amorphous In-Ga-Zn oxide (In:Ga:Zn = 1:4:1), Ga atom (bonded to 5 O at 1.86 to 2.06 Å), defect-free, quenched sample 4 by LAK on r2SCAN geometries (remark: such values missed their lab check; a learned potential made the glass) => nuclear quadrupole coupling constant C_Q of ⁷¹Ga -12.3 MHz
non-crystalline In-Zn oxide of metal composition In:Zn = 1:2, Zn atom (bonded to 4 O at 1.94 to 2.05 Å) (the lower in coupling of 2 such), defect-free, quenched sample 5 by LAK on r2SCAN geometries (remark: such values missed their lab check; a learned potential made the glass) => ⁶⁷Zn quadrupole coupling constant (C_Q) -20.4 MHz
amorphous multicomponent oxide with In, Ga and Zn cations in a mole ratio of 3:1:1, O atom (bonded to 3 In and 1 Zn; 3.44 Å from the defect) at an O vacancy with one H 3.9 Å away (charge -1; as H on metal; the missing O was bonded to 2 In and 1 Zn; the metals nearest to the vacant site are Ga at 1.1 Å, Zn at 1.8 Å, Zn at 2.0 Å, In at 3.3 Å and Zn at 3.4 Å) by LAK on r2SCAN geometries (remark: such values missed their lab check; a learned potential made the glass; it may ionize in a larger cell; metals trap two of the electrons, and in HSE06 such forms are almost never as stable as charge +1) => ¹⁷O NMR quadrupolar coupling parameter C_Q -1.68 MHz
aqueous oxidation of the Si-H bond of Si-H on the dimer of a nine-atom cage cut from Si(100) and capped with H (a cluster model of silicon) by peracetic acid with HF, 3 further explicit waters, etchant at 1 mol/L, its parts already together, one-step oxidation by PBE0-D3(BJ)/SMD//B3LYP-D4 (remark: this method missed its lab check; another saddle is lower in this method) => Gibbs free energy of activation ΔG‡ at 25 °C for the greatest climb from the reactants or any previously reached minimum 112.2 kJ mol⁻¹, log10 of the Eyring rate constant per bond (s⁻¹) at 25 °C and 1 M preassociated etchant -6.9
isolated slab of 4 cation layers cleaved from bulk rutile SnO₂ (P42/mnm) along the (110) plane, 2×1 cell, with 2 HF taken up on each face per 43 Å² cell by LDA on r2SCAN+rVV10 geometries (remark: not checked against measurements; sensitive to the arrangement of H) => absolute value of the vacuum-level discontinuity across the film 0.00 eV
CoCp(CO)2 adsorbed on bare In0.5Ga0.5As(110), coverage 0.69 per nm², intact by ωB97M-V//r2SCAN+rVV10 (remark: the same calculation in r2SCAN+rVV10 missed its lab check; the alloy is an ordered stand-in) => electronic adsorption energy ΔE_ads, exothermic negative -1.00 eV
o-HfO₂ in Pca2₁, vacancy–Al defect pair (VO–AlHf), charge 0, spin 1/2, on the O site with 4 Hf at a mean 2.18 Å, about C1 symmetry, nucleus: O with 4 Hf at 2.12 to 2.32 Å, 4.12 Å from the atom with the most spin by DD-PBE0 on HSE06 geometries (remark: the electron may be partly the host's own; the sign means little, as η is near 1) => ¹⁷O CQ -1.16 MHz
O replacing As near the interface of Al₂O₃ on As-terminated In₀.₅Ga₀.₅As(001), 4.4 Å into the In0.5Ga0.5As from interface 1, the upper As-terminated (001) face of In0.5Ga0.5As against Al2O3, at a site bonded to 2 Ga + 2 In by HSE06 (remark: one site in one model; one charge is only metastable; this method missed its lab check) => trap energy ET − EV for the +1/0 transition, with respect to the In₀.₅Ga₀.₅As valence band 0.68 eV, EC − Et (+1/0, In₀.₅Ga₀.₅As) -0.16 eV, trap energy ET − EV for the +1/0 transition, with respect to the a-Al₂O₃ valence band 4.74 eV, EC − Et (+1/0, a-Al₂O₃) 0.69 eV
bare a-Al₂O₃ surface, Zr atom (in Cl3Zr; bonded to 3 Cl, and to 2 O of the surface) of reacted ZrCl4 (split into Cl3Zr (on Al and O) and Cl (on Al)), coverage 0.90 per nm² by HSE06 ΔSCF on r2SCAN+rVV10 geometries (remark: its lab check passed, but had no case like this; one small patch, and a learned potential made the glass; its calibration, in a metal, may not carry over; other products may be lower; less sure for a transition metal in a compound) => Zr 3d5/2 BE (vs. E_vac of the adsorbate-free surface, one-point calibration to experiment) 188.74 eV
wurtzite GaN, interstitial Au atom (Auᵢ), charge +1 by r²SCAN => net atomic charge from Bader analysis for one Ga atom 1.2 Å from the center of the defect 1.49 e, mean Bader charge on the 2 N atoms in the lower-valued of 2 groups at 2.2 Å from the defect centre -1.58 e, Bader charge on a single N atom at 2.2 Å from the defect centre, the higher of 2 distinct values there -1.44 e, net atomic charge from Bader analysis for one N atom 2.7 Å from the center of the defect -1.44 e, net atomic charge from Bader analysis for one N atom 3.0 Å from the center of the defect -1.66 e, net atomic charge from Bader analysis for one Ga atom 3.1 Å from the center of the defect 1.62 e
adsorbate-free Cu (111) facet, C atom (bonded to 2 H, N and C) of intact adsorbed (3-dimethylaminopropyl)dimethylindium, coverage 1.14 per nm² by r2SCAN on r2SCAN+rVV10 geometries (remark: partly dissociated, with a bond stretched by over 18%; at best metastable, as a reacted form is lower) => Q_Bader of C (ground state) 0.32 e, Bader charge on core-ionised C, counting the hole's positive charge -0.77 e, Bader electrons gained by the adsorbate upon core-hole creation (overestimates the charge transfer) 0.49
V_O plus 2 N replacing 2 neighboring O, near the a-Al₂O₃/a-InGaZnO₄ heterointerface, 1.2 Å into the amorphous Al2O3 from interface 1 by HSE06 (remark: one site in one model; this method missed its lab check) => isotropic hyperfine coupling constant A_iso of the 14N nucleus with the most spin density, charge state +4 35.0 MHz
bare wurtzite ZnO(10-10), surface O atom (bonded to 3 Zn, and to B of the adsorbate; 0.1 Å above the adsorbate-free surface's top heavy atom) beside reacted BCl3 (split into BCl2 (on O and Zn) and Cl (on Zn)), coverage 0.75 per nm² by HSE06 ΔSCF on r2SCAN+rVV10 geometries (remark: its lab check passed, but had no case like this; other products may be lower) => O 1s BE (vs. E_vac of the adsorbate-free surface, one-point calibration to experiment) 537.50 eV, binding energy offset of the oxygen 1s photoemission peak from the substrate's own peak 2.12 eV
V2N in P-31m, Ga migration by the vacancy mechanism, on V's site, paired with a vacancy of V by r²SCAN (remark: this method missed its lab check) => activation energy for diffusion with a frozen-in vacancy concentration 2.38 eV
perovskite SrZrO₃ with 1 Ga_Zr and 1 Ta_Zr substitutions in 8 formula units, lowest arrangement found, stress-free, space group P-1 by DD-PBE0 on r2SCAN+rVV10 geometries (remark: not checked against measurements) => theoretical E_gap 5.30 eV
bare MgO(100), ordered monolayer of the sulfonic acid C4H10O3S (R-SO3H → RSO3* + H*, R = butyl, H* on a surface anion), 3.79 molecules per nm², 1 per cell by optB88-vdW on rev-vdW-DF2 geometries (remark: not checked against measurements) => ΔE_rxn per molecule (vs uncoated surface + gas, negative if favourable) -2.22 eV
monolayer boron phosphide on a polar monolayer of CuInP2Se6, 2×2 on 1×1 cells, the polar layer strained to fit, the polar layer's dipole away from boron phosphide, which lies on its side without the Cu by optB86b-vdW (remark: not checked against measurements) => electrostatic potential step ΔV (upper minus lower vacuum) -0.195 V
zincblende AlAs in F-43m, As vacancy defect (VAs), net spin 1 μB at charge +2 and 0 μB at charge +1 by r²SCAN (remark: one charge is never the lowest (negative U); from an extrapolated curve; such barriers missed their lab check, and real ones can be far lower) => Marcus activation energy for hole capture by the defect in charge state +1 0.15 eV
TiC in Fm-3m, In on Ti's site by PBEsol on r2SCAN geometries (remark: not checked against measurements) => solution energy of In relative to bulk In and bulk Ti 7.09 eV
a free-standing (0001) film of 7 cation layers cut from α (corundum, R-3c) Al2O3, indexed on a 4.8 × 4.8 × 13.0 Å cell, 2×2 cell, bare, doped with 2 Mg for Al and 1 O vacancy per 78 Å² cell, dopants in the outermost cation layer by r2SCAN+rVV10 (remark: not checked against measurements; the k-mesh can miss a band edge) => ionization potential (IP) at the face nearest the dopants 4.65 eV, ionisation energy of the far face 5.84 eV, χ (dopant-side surface) 1.26 eV, electron affinity of the far surface 2.46 eV, theoretical E_gap (counting any surface states) 3.39 eV
non-crystalline In-Ga oxide of metal composition In:Ga = 1:5, In atom (with a share of the trapped electrons; neighbours O at 2.24, 2.25, 2.27 and 2.28 Å; nearest metal In at 2.95 Å; 5.06 Å from the defect) at interstitial H (charge -1; as a hydroxyl; nearest metals Ga at 2.4 Å, Ga at 2.7 Å, In at 2.7 Å, Ga at 2.8 Å and In at 3.2 Å) by r²SCAN (remark: such values missed their lab check, which had only other elements; a learned potential made the glass; it may ionize in a larger cell; metals trap two of the electrons, and in HSE06 such forms are almost never as stable as charge +1) => indium-115 quadrupolar coupling C_Q 332 MHz, asymmetry ηQ of the quadrupole coupling tensor 0.64
hafnon (HfSiO₄), Gd substitutional on Si (GdSi), with the pure elements as reservoirs by rev-vdW-DF2 with HSE06 band edges (remark: not converged with the cell's size; the guest's 4f shell is frozen; not checked against measurements) => defect formation energy at mid-gap 3.61 eV, most stable charge state with the Fermi level at midgap -1 e
acid hydrolysis of the Si–N bond in the silicon nitride cluster model SiF₃-NHSiH₃ by H₃O⁺ in aqueous solution, 2 further explicit waters, etchant at 1 mol/L, an alternative to the lowest path found, associative path by ωB97M-V/C-PCM//B3LYP-D4 (remark: this method missed its lab check; ωB97M-V's Si-N barriers are far below those from measured etch rates) => Gibbs free energy of activation ΔG‡ at 25 °C for the greatest climb from the reactants or any previously reached minimum 62.5 kJ mol⁻¹
ZB Zn₀.₆₇Mg₀.₃₃O containing silicon dopants on 2.08% of cation sites and compensating cation vacancies at a site fraction of 2.08%, stress-free, one quasi-random Zn30Mg16SiO48 cell by HSE06 on r2SCAN+rVV10 geometries (remark: this method missed its lab check) => theoretical E_gap (counting any defect levels) 2.76 eV